Simulation summary

With HSE12, we obtain for Fe4Pt4Ni [I4/mmm] (at 4 GPa) a theoretical band gap of 0.00 eV.